DFT results

Compound, Case, Theory, Remark, Aluminum-27 A-tensor principal value closest to zero [MHz], Aluminum-27 A-tensor principal value ranked second by magnitude [MHz], Largest-magnitude principal component of A(²⁷Al) [MHz]
AlN, "complex formed by Zn substituting for Al and Ti substituting for Al (Zn_Al–Ti_Al), charge -1, spin 1/2, about Cs symmetry, nucleus: Al with 4 N at 1.86 to 1.89 Å, 3.01 Å from the atom with the most spin, mean of 2 alike", HSE06, the isotropic part lacks core polarization, 12.7, 13.5, 15.3